ωB97M-V//ωB97X-D3(BJ) gives gas-phase CFI fragmenting into CF and atomic iodine (remark: not checked against measurements) a BDE at 0 K of 1.85 eV.
B2GP-PLYP-D3(BJ)//ωB97X-D3(BJ) predicts that e + SnH₂(C2H3) → SnH₂ + C₂H₃⁻ (dissociative attachment, gas phase) (remark: not checked against measurements) has a thermodynamic energy threshold E_thr at 0 K of 1.48 eV.
binary-encounter-Bethe (BEB) theory on Hartree-Fock orbitals with an ωB97M-V threshold gives gaseous InF3(py) (name: trifluoro(pyridine)indium) (remark: not checked against measurements) a maximum of the total ionization cross section σ_ion(E) for electron collisions of 16.5 Å² and an electron kinetic energy at the ionisation cross-section peak (E_peak) of 98 eV.
HISS gives Au on Si's site in 4H-SiC (P63mc) (on the hexagonal site of Si, net spin 2 μB at charge +1 and 3 μB at charge 0) (remark: such values missed their lab check) a photon energy of vertical emission on electron capture at charge +1, if radiative of 2.81 eV, a vertical photoionization energy for electron emission from charge state 0 of 3.33 eV, a vertical PL energy, valence band hole captured by the defect at q = 0 of 0.35 eV and an E_abs for hole photoemission to the valence band from q = +1 (vertical) of 0.87 eV.
r2SCAN predicts that an O atom (bonded to 2 Ga and 1 Zn; 3.08 Å from the defect) at interstitial H (charge -1; as H on metal; nearest metals Zn at 1.6 Å, Zn at 1.9 Å, Ga at 2.2 Å, Ga at 3.0 Å and Ga at 3.1 Å) in amorphous Ga-Zn mixed oxide with a molar Ga-to-Zn ratio of 1:1 (remark: not checked against measurements; a learned potential made the glass; usually not the lowest form at this charge; without the cell's charged background, about 0.2 eV higher per unit of positive charge; with the core hole its sign may differ) has an initial-state O 1s core-level binding energy shift relative to the O average in the defect-free film of 0.24 eV and an initial-state O 1s core-level shift (CLS) from the same atom's binding energy in the pristine structure of 0.09 eV.
DLPNO-CCSD(T)/CBS//B3LYP-D4 plus ωB97M-V/SMD solvation predicts that the reaction in water of the HF₂⁻ anion with the silicon nitride model compound Si(NH₂)(OH)₂-NH₂ to break the Si–N bond (associative attack at 1 molar etchant, with 3 more water molecules included explicitly) (remark: this method missed its lab check; ωB97M-V's Si-N barriers are far below those from measured etch rates) has a maximum Gibbs energy rise from the reactants or any minimum to a later transition state at 25 °C of 44.6 kJ/mol and a log10 of the pseudo-first-order Eyring rate constant per bond in s⁻¹ at 25 °C and 1 mol/L etchant of 5.0.
transition-state theory on optB88-vdW//r2SCAN+rVV10 gives bis(ethylbenzene)molybdenum adsorbed on a full inhibitor layer of butanal (bound by butanal → C4H7O* + ½ H2; 5.6 per nm²), less one molecule per cell, on bare TiN(100) (1.78 nm² cell, gas at 10 Pa) (remark: not checked against measurements; with estimated vibrations) a log10 of the equilibrium site occupancy (fraction of sites) by the intact molecule at 250 °C, neglecting reactions of -4.3.
r2SCAN+rVV10 predicts that monoclinic Hf₀.₅Zr₀.₅O₂, space group P21/c, doped with gallium (12.5% of cation sites) and containing 3.12% compensating oxygen vacancies (on a (001) polar-phase template at 0% epitaxial strain, in its own energetically favored orientation, one Hf₁₄Zr₁₄Ga₄O₆₂ quasirandom configuration) has an ECN(Ga) of 5.1, a mean bond distance of Ga to its bonded neighbours of 1.962 Å, an ECN(Hf) of 6.6, a mean bond distance of Hf to its bonded neighbours of 2.121 Å, an ECN(Zr) of 6.4 and a mean bond distance of Zr to its bonded neighbours of 2.128 Å.
B2GP-PLYP-D3(BJ)//ωB97X-D3(BJ) gives gaseous Mo(CO)2 (name: dicarbonylmolybdenum) (remark: the singlet is spin-contaminated, so the true gap may differ much; a ground state's spin is unsure) a singlet–triplet electronic energy gap (E_S − E_T) of 0.11 eV.
RPBE//rev-vdW-DF2 predicts that Ir(s) growth from the gas-phase reactants IrH(CO)₄ + 4 H₂O with 4 CO₂ and 9/2 H₂ as gaseous by-products (remark: this method missed its lab check, putting depositions too far uphill) has an electronic energy change of the reaction, ΔE of -0.20 eV, a Gibbs free energy change at 200 °C for gaseous reactants and products each at 1 bar of -2.36 eV, a Gibbs free energy change at 300 °C for gaseous reactants and products each at 1 bar of -2.67 eV and a Gibbs free energy change at 400 °C for gaseous reactants and products each at 1 bar of -2.99 eV.
transition-state theory with Eckart tunneling on r2SCAN-D4//ωB97X-D3(BJ) gives the gas-phase protolysis TiI4 + (CH3)2NNH2 → Ti(CH3N(CH3)NH)I3 + HI (remark: the same calculation in ωB97M-V missed its lab check on rates; overstated, as the saddle lies below the reactants) a log₁₀ of the rate coefficient in cm³ molecule⁻¹ s⁻¹ at 100 °C in the high-pressure limit of -14.7, a log₁₀ of the rate coefficient in cm³ molecule⁻¹ s⁻¹ at 200 °C in the high-pressure limit of -14.8, a log₁₀ of the rate coefficient in cm³ molecule⁻¹ s⁻¹ at 300 °C in the high-pressure limit of -14.9 and a log₁₀ of the rate coefficient in cm³ molecule⁻¹ s⁻¹ at 400 °C in the high-pressure limit of -14.9.
r2SCAN predicts that Y on Rh's site at the coherent twin boundary on (111) in Rh (Fm-3m) (remark: this method missed its lab check) has a Δγ per 1% of sites (dilute random solution estimate) of -8.8 mJ/m².
r2SCAN-D4/SMD//B3LYP-D4 predicts that the aqueous cleavage of the Si-O bond of Si(OH)-O at a bridgehead of the cage Si(OSiH2O)3SiH (a cluster model of SiO2) by HF with H3O⁺ (3 further explicit waters, etchant at 1 mol/L, its parts already together, associative path) (remark: this method missed its lab check) has a ΔG(separated reactants → reactant complex) at 25 °C of 32.4 kJ/mol, a Gibbs free energy of the first transition state (Si-F bond formation and H transfer) relative to the separated reactants at 25 °C of 69.0 kJ/mol, a Gibbs free energy of the intermediate (adduct) relative to the separated reactants at 25 °C of 52.3 kJ/mol, a free-energy change from the separated reactants to the second transition state (Si–O bond scission accompanied by hydrogen transfer) at 25 °C of 50.0 kJ/mol and a G(product complex) − G(separated reactants) at 25 °C of 4.8 kJ/mol.
PBEsol gives iridium-on-silicon-site plus silicon monovacancy pair in iridium monosilicide (IrSi) (Pnma) (remark: the same calculation in r2SCAN missed its lab check on diffusion in compounds; the perfect crystal would probably distort at 0 K; the crystal distorts easily, so it may depend on the cell; may not be converged with the cell's size) an activation energy Q for diffusion ∥ b, defect formation energy plus migration barrier, stoichiometric compound at 300 °C of 4.36 eV.
PBEsol on HSE06 geometries gives Ge on Si's site next to Zn on Si's site in diamond cubic Si (Fd-3m) (charge +1, spin 3/2, about C3v symmetry, nucleus: Si with 3 Si at 2.35 to 2.36 Å and 1 Ge at 2.39 Å, 3.95 Å from the atom with the most spin, mean of 3 alike) (remark: the ground state is unsure; probably depends on the cell's size; sensitive to the k-mesh; the isotropic part lacks core polarization) an A_iso(²⁹Si) of -0.68 MHz and a ²⁹Si anisotropic HFCC A_aniso (A∥ = A_iso + 2A_aniso) of -1.27 MHz.
HSE06 gives N on O's site in amorphous In-Ga-Zn oxide (In:Ga:Zn = 4:1:1) (at an O site originally bonded to Zn at 2.02 Å, In at 2.16 Å, In at 2.16 Å, In at 2.39 Å) (remark: a learned potential made the glass; not checked against measurements, and a related check on crystals missed; a single hole may be bound too weakly; one site in one model) a (+/0) thermodynamic transition level below the conduction band edge of 0.75 eV, a (0/-) thermodynamic transition level below the conduction band edge of 0.59 eV, a (+/0) thermodynamic transition level above the valence band edge of 1.40 eV and a (0/-) thermodynamic transition level above the valence band edge of 1.56 eV.